DFT results

r2SCAN gives an In atom (neighbours O at 2.04, 2.06, 2.20, 2.25, 2.43 and 2.45 Å; nearest metal Zn at 2.94 Å; 5.48 Å from the defect) at an O vacancy with one H 4.0 Å away (charge 0; as H on metal; the missing O was bonded to 3 In and 1 Ga; the metals nearest to the vacant site are In at 1.8 Å, In at 1.9 Å, In at 2.5 Å, In at 3.3 Å and In at 3.4 Å) in a-In–Ga–Zn–O with cation ratio In:Ga:Zn = 4:1:1 (remark: not checked against measurements; a learned potential made the glass; it may ionize in a larger cell; this method's Ga and In couplings were 30 to 70% too small in two measured radicals; the isotropic part lacks core polarization; this form is never the stable one in HSE06) an isotropic ¹¹⁵In hyperfine coupling of 58.5 MHz, a principal ¹¹⁵In hyperfine value (smallest in size) of 56.7 MHz, a principal ¹¹⁵In hyperfine value (middle in size) of 57.1 MHz and a principal ¹¹⁵In hyperfine value (largest in size) of 61.7 MHz.
PBEsol ΔSCF on r²SCAN+rVV10 geometries predicts that a surface Ti atom (bonded to 5 O, and to N of the adsorbate; 1.6 Å below the adsorbate-free surface's top heavy atom) beside intact adsorbed NH3 on hydroxylated (001) surface of anatase TiO2 with 4.7 terminal OH groups per nm² (coverage 0.78 per nm²) (remark: the real surface's full reconstruction is left out; its calibration, in a metal, may not carry over; at best metastable, as a reacted form is lower; less sure for a transition metal in a compound) has a core-level Ti 2p3/2 binding energy (from the vacuum level of the adsorbate-free surface, calibrated to one measured line) of 463.00 eV.
r²SCAN on PBEsol geometries gives Si randomly substituted for Co in Co2Si (Pnma) (3.1 per 100 lattice sites, or 5% of the Co sites, begun with parallel moments) (remark: any ferromagnetism of this host is weak, and may not be real; this functional tends to overestimate metals' moments) a mean size of an atom's magnetic moment of 0.45 μB and a largest size of an atom's magnetic moment of 1.27 μB.
r2SCAN predicts that the rearranged defect that replaces one Al with C in LiAl (Fd-3m) (remark: may depend on the cell's size) has a distance from the C defect atom to the nearest Li site of the perfect lattice of 1.57 Å.
r²SCAN on r²SCAN+rVV10 geometries gives a C atom (bonded to 2 H, C and Si) of intact adsorbed Si(nPr)(OMe)3 on clean (100) surface of TiN (coverage 0.56 per nm²) a Bader charge of C (ground state) of -0.62 e.
r²SCAN + T-matrix and Boltzmann transport gives Sr_Ga in monoclinic Ga2O3 (octahedral Ga site, charge -1, no free-carrier scattering, 1e20 defects/cm³, averaged over directions) (remark: this method missed its lab check on dopants that give free carriers; the defect's scattering is probably a little low; probably a little high, from the phonon mesh) a reduction of the lattice thermal conductivity at 300 K of 25 % and an added thermal resistivity at 300 K of 18 m K/kW.
HSE06 ΔSCF on r²SCAN+rVV10 geometries gives a Sb atom (in C5H14OSbSeSi; bonded to O and Se, and to O of the surface) of the adsorbed product of the step O-Sb(OEt)2* + Se(SiMe3)2 → O-Sb(OEt)(Se(SiMe3))* + SiMe3(OEt) (earlier: Sb(OEt)3 binds at O-H and loses OEt as EtOH) on silanol-terminated SiO2 (α-cristobalite, (101) face) with 4.9 single ≡Si–OH sites per nm² (coverage 0.61 per nm²) (remark: not checked against measurements; the product may have lower forms; less sure, as electrons probably drifted into a level that the hole pulls down) a core-level Sb 3d5/2 binding-energy shift (relative to Sb bonded to 3 O in gaseous Sb(OEt)3) of -0.04 eV.
r²SCAN+rVV10 predicts that AlN (wurtzite, overall cation-site occupancy: Mg 25%, Hf 25%, adjacent basal planes filled with dopants in turn) (stress-free, Al24Mg12Hf12N48 cell) (remark: not checked against measurements) has a lattice constant a of 3.264 Å and a lattice constant c of 5.229 Å.
r²SCAN on r²SCAN+rVV10 geometries predicts that one CO molecule in amorphous-phase GeSe2 (at one cell's bottleneck, centred 2.44 Å from the nearest atom of the undisturbed glass, closest contact O to Se 2.87 Å) (remark: not checked against measurements; a learned potential made the glass; what the saddle joins is unconfirmed; the top is approximate, as no saddle converged) has a barrier to permeation (highest point of the easiest path through the glass, relative to the free gas) of 0.58 eV and a barrier to diffusion (highest point of the easiest path through the glass, relative to the lowest site) of 0.61 eV.
r²SCAN+rVV10 gives a 4-atom Sb cluster on bare TiC(100) (lowest form found, unreacted with the surface) (remark: this method missed its lab check) a binding energy per atom against isolated adatoms (positive if bound) of 0.58 eV, an energy to detach one atom as an isolated adatom of 0.74 eV, a binding energy per atom against free atoms (positive if bound) of 3.29 eV and an energy to split into adsorbed clusters of 2 and 2 atoms of 0.12 eV.
HISS predicts that Ge_P in ZB InP (net spin 1 μB at charge 0 and 0 μB at charge -1) has a mass-weighted displacement ΔQ between the charge states (0/-1) of 2.61 amu^½ Å and a largest displacement of an atom between the charge states (0/-1) of 0.13 Å.
r2SCAN gives a Zn atom (bonded to 4 O; 3.79 Å from the defect) at an O vacancy holding one H (charge +1; as H on metal; the missing O was bonded to 1 In, 1 Ga and 2 Zn; nearest metals Zn at 1.9 Å, Zn at 2.0 Å, Ga at 2.4 Å, In at 2.4 Å and Zn at 2.9 Å) in a-In–Ga–Zn–O with cation ratio In:Ga:Zn = 1:3:6 (remark: not checked against measurements; a learned potential made the glass; without the cell's charged background, about 0.2 eV higher per unit of positive charge; with the core hole its sign may differ) an initial-state Zn 1s binding-energy shift (relative to its element's mean in the defect-free film) of 0.64 eV and an initial-state Zn 1s binding-energy shift (relative to the same atom without the defect) of 0.39 eV.
HSE06 ΔSCF on r²SCAN geometries gives an O atom (neighbours Ga at 1.93 Å (which has 3 O), In at 2.06 Å (5 O), In at 2.08 Å (4 O); 2.99 Å from the defect) at an O vacancy (charge 0; the missing O was bonded to 1 In, 1 Ga and 1 Zn; nearest metals Ga at 1.7 Å, Zn at 1.8 Å, Zn at 2.6 Å, In at 2.9 Å and Ga at 3.7 Å) in a-In–Ga–Zn–O with cation ratio In:Ga:Zn = 2:1:2 (remark: not checked against measurements; a learned potential made the glass) a core-level O 1s binding-energy shift (relative to its element's mean in the defect-free film) of -0.04 eV.
DD-r²SCAN gives Hf on Al's site next to Sr on La's site in rhombohedral LaAlO3 (R-3c) (in its lowest form at each charge) (remark: not checked against measurements) a transition level above valence band (+2/+1) of 0.44 eV.
HSE06 gives Sr_Hf-S_O in monoclinic HfO2 (P2_1/c) (charge -1, spin 1/2, on the O site with 3 Hf at a mean 2.08 Å, about C1 symmetry, nucleus: Hf with 6 O at 2.02 to 2.21 Å and 1 S at 2.49 Å, 2.49 Å from the atom with the most spin) (remark: this charge is never the stable one) a net spin on the atom (in its Voronoi cell) of 0.001 electrons and a net d spin on the atom (in its PAW sphere) of -0.001 electrons.
harmonic transition-state theory on rev-vdW-DF2 predicts that SiH2Cl2* → SiHCl2* + H* on Ru/Si-terminated CsCl-type RuSi(110) with 7.2 Cl/nm² preadsorbed (0.97 nm² cell) (remark: this method missed its lab check on clean surfaces' barriers; the layer rearranges into a higher form than its reference, and a lower one may exist; the surface itself rearranges) has a log10 of the forward rate constant in s⁻¹ (200 °C) of 9.7, a log10 of the forward rate constant in s⁻¹ (300 °C) of 10.3 and a log10 of the forward rate constant in s⁻¹ (400 °C) of 10.8.
transition-state theory with Eckart tunneling on PW6B95-D3(BJ)//ωB97X-D3(BJ) gives the homogeneous gas reaction in which W(CH3)3Cl3 and Al(CH3)3 swap ligands to yield W(CH3)4Cl2 and Al(CH3)2Cl (remark: not checked against measurements; overstated, as the saddle lies below the reactants) a log10 of the rate constant in cm³ molecule⁻¹ s⁻¹ (100 °C, high-pressure limit) of -11.2, a log10 of the rate constant in cm³ molecule⁻¹ s⁻¹ (200 °C, high-pressure limit) of -12.2, a log10 of the rate constant in cm³ molecule⁻¹ s⁻¹ (300 °C, high-pressure limit) of -12.8 and a log10 of the rate constant in cm³ molecule⁻¹ s⁻¹ (400 °C, high-pressure limit) of -13.3.
B3LYP-D4/C-PCM predicts that the fourth transition state in the aqueous cleavage of the Si-N bond of Si(NHSiH3)(NH2)2-NHSiH3 (a cluster model of silicon nitride) by HF with HCl (3 further explicit waters, etchant at 1 mol/L, its parts already together, associative path; at this point: Si-N breaks) has a Si-N distance (bond to the leaving group) of 3.352 Å and a magnitude of the imaginary frequency of 54 cm-1.
r²SCAN on HSE06 geometries gives Tc on Si's site in 4H-SiC (P63mc) (4H polytype, charge +1, spin 1, on the quasi-cubic site of Si, about C3v symmetry, nucleus: Si with 4 C at 1.87 to 1.91 Å, 3.09 Å from the atom with the most spin, mean of 3 alike) a net spin on the atom (in its Voronoi cell) of 0.021 electrons.
r2SCAN gives an O atom (bonded to 3 Ga at 1.89 to 1.98 Å) in amorphous Ga-Zn-O with Ga:Zn = 5:1 (defect-free, quenched sample 7) (remark: such values missed their lab check; a learned potential made the glass) a quadrupole coupling C_Q of ¹⁷O of 3.59 MHz and a field-gradient asymmetry η of 0.16.
HSE06 predicts that Ag_Ga in zinc-blende GaP (F-43m) (in its lowest form at each charge) (remark: not checked against measurements) has an isotropic principal value of the elastic dipole (positive if it expands the crystal) (charge -2, Fermi level at the valence band top) of 2.9 eV.
PBEsol ΔSCF on r²SCAN+rVV10 geometries predicts that an N atom (bonded to 2 C and Zr; one of 2 alike) of intact adsorbed Zr(NEtMe)4 on bare monoclinic ZrO2(-111) (coverage 0.75 per nm²) (remark: its lab check passed, but had no case like this) has a core-level N 1s binding energy (from the vacuum level of the adsorbate-free surface, calibrated to one measured line) of 402.38 eV.
r2SCAN gives Al on the Si sublattice at the Σ3 (111)[1-10] symmetric tilt GB of CaF2-type NiSi2 (most stable site, one solute atom per 0.88 nm²) a shortest Al-Ni distance from the solute of 2.35 Å, a shortest Al-Si distance from the solute of 2.63 Å, a Bader charge of the Al solute of 2.20 e and a Voronoi volume of the Al solute of 14.3 Å³.
r²SCAN with a full core hole predicts that an O atom (neighbours Ga at 1.85 Å (which has 4 O), Zn at 1.92 Å (5 O), In at 2.04 Å (5 O); 3.28 Å from the defect) at an O vacancy (charge 0; the missing O was bonded to 1 In, 1 Ga and 2 Zn; nearest metals Ga at 1.6 Å, In at 1.6 Å, Zn at 2.7 Å, Zn at 2.9 Å and Ga at 3.1 Å) in a-In–Ga–Zn–O with cation ratio In:Ga:Zn = 1:1:2 (1 eV broadening, energy scale calibrated to ZnO's measured peak) (remark: not checked against measurements; a learned potential made the glass) has a peak cross-section of the O K-edge absorption (1st of 4 peaks) of 0.76 Mb, a peak cross-section of the O K-edge absorption (2nd of 4 peaks) of 0.90 Mb, a peak cross-section of the O K-edge absorption (3rd of 4 peaks) of 0.60 Mb and a peak cross-section of the O K-edge absorption (4th of 4 peaks) of 0.42 Mb.